r2SCAN with HSE06 band edges run on YAG garnet, Nb incorporated on the Al sublattice (Nb_Al), substitutional site 16a, coordination number 6 with O ligands, mean bond length at the site 1.92 Å (remark: a charge may not be stable; the carriers may be the host's own) finished: lowest stable charge = -2 e
r2SCAN with HSE06 band edges run on Ga3AlP4 (space group P-43m), Co on Ga's site, an ordered alloy (remark: a charge may not be stable; this method missed its lab check) finished: lowest stable charge = -2 e
HSE06 run on tetragonal magnesium fluoride, Ir incorporated on the Mg sublattice (Ir_Mg) (remark: a charge may not be stable) finished: lowest stable charge = -3 e
HSE06 run on Al3YN4 (space group No. 8), Pb incorporated on the Al sublattice (Pb_Al), alloy with ordered site occupancy, 2a crystallographic site with 4 adjacent nitrogen atoms, 1.96 Å away on average (remark: a charge may not be stable; a further charge may be stable; this method missed its lab check) finished: lowest stable charge = -3 e
r2SCAN with HSE06 band edges run on bromellite (beryllium oxide), Gd incorporated on the Be sublattice (Gd_Be) (remark: this method missed its lab check) finished: lowest stable charge = -3 e
DD-RSH-CAM run on ordered Mg0.5Zn0.5Se (space group No. 115), Er incorporated on the Zn sublattice (Er_Zn), atomically ordered alloy (remark: a further charge may be stable; this method missed its lab check) finished: lowest stable charge = -1 e
r2SCAN with HSE06 band edges run on rutile GeO2 (space group P42/mnm), interstitial Ar (remark: the carriers may be the host's own; a lower state may be missing) finished: lowest stable charge = 0.00 e
HSE06 run on Al7BN8 (space group No. 8), Ce incorporated on the Al sublattice (Ce_Al), atomically ordered alloy, substitution at the 4b Wyckoff site, 4 neighbouring N atoms, average site–N distance 1.90 Å (remark: the carriers may be the host's own; a charge may not be stable; not checked against measurements) finished: lowest stable charge = -2 e
r2SCAN with HSE06 band edges run on PZT 50/50 (space group No. 160), Fe incorporated on the Pb sublattice (Fe_Pb), substitutional site 3a, coordination number 9 with O ligands, mean bond length at the site 2.77 Å (remark: a lower state may be missing; the carriers may be the host's own; a charge may not be stable; this method missed its lab check) finished: lowest stable charge = -2 e
r2SCAN with HSE06 band edges run on HfSiO4 (space group I41/amd), K on Hf's site (remark: a further charge may be stable) finished: lowest stable charge = -3 e
r2SCAN with HSE06 band edges run on macedonite (PTO), Mo interstitial defect (Mo_i) (remark: a lower state may be missing; a further charge may be stable) finished: lowest stable charge = 0.00 e
HSE06 run on luzonite Ga0.75Al0.25As, Au incorporated on the Al sublattice (Au_Al), atomically ordered alloy finished: lowest stable charge = -2 e
DD-RSH-CAM run on monoclinic hafnia (space group No. 14), Re incorporated on the Hf sublattice (Re_Hf) finished: lowest stable charge = -5 e
HSE06 run on ordered Mg0.25Zn0.75Se (space group No. 215), Nb incorporated on the Mg sublattice (Nb_Mg), atomically ordered alloy finished: lowest stable charge = 0.00 e
DD-RSH-CAM run on zincblende cadmium sulphide, Ir incorporated on the Cd sublattice (Ir_Cd) finished: lowest stable charge = 0.00 e
HSE06 run on 1T-hafnium disulfide (space group No. 164), Cu incorporated on the Hf sublattice (Cu_Hf) (remark: a charge may not be stable; a lower state may be missing; a further charge may be stable; this method missed its lab check) finished: lowest stable charge = -3 e
r2SCAN+rVV10 with HSE06 band edges run on ordered Mg0.75Cd0.25Te (space group No. 215), Sb incorporated on the Te sublattice (Sb_Te), atomically ordered alloy (remark: this method missed its lab check) finished: lowest stable charge = -1 e
HSE06 run on alpha-Si3N4 (space group P31c), Ce on Si's site, on the 6c site with 4 N neighbours at a mean 1.74 Å (remark: a further charge may be stable; not checked against measurements) finished: lowest stable charge = -2 e
r2SCAN with HSE06 band edges run on ordered In0.25Al0.75As (space group No. 215), Cu incorporated on the In sublattice (Cu_In), atomically ordered alloy (remark: this method missed its lab check) finished: lowest stable charge = -2 e
r2SCAN with HSE06 band edges run on baddeleyite (zirconium dioxide), W interstitial defect (W_i) (remark: a lower state may be missing) finished: lowest stable charge = -2 e
HSE06 run on ordered Hf0.5Zr0.5O2 (space group No. 65), Cr incorporated on the Zr sublattice (Cr_Zr) (remark: this method missed its lab check) finished: lowest stable charge = -2 e
r2SCAN+rVV10 with HSE06 band edges run on ordered GeSe0.75S0.25 (space group No. 2), Si incorporated on the S sublattice (Si_S), atomically ordered alloy (remark: a further charge may be stable) finished: lowest stable charge = -2 e
HSE06 run on Aurivillius-phase strontium bismuth tantalate (space group No. 36), Mn interstitial defect (Mn_i) (remark: a lower state may be missing; a further charge may be stable; this method missed its lab check) finished: lowest stable charge = 0.00 e
r2SCAN with HSE06 band edges run on ferroelectric LiTaO3 (space group R3c), Co on Li's site (remark: a further charge may be stable; this method missed its lab check) finished: lowest stable charge = 0.00 e